Simulation summary

PBE+D3(BJ) run on ordered SbCl0.5Br2.5 [Amm2] finished: calculated density = 4.118 g/cc, mean nearest-neighbor separation = 2.783 Å, lattice constant a = 7.109 Å, b = 11.60 Å, lattice constant c = 6.636 Å, average distance from the Sb site to its 6 nearest neighbors = 2.811 Å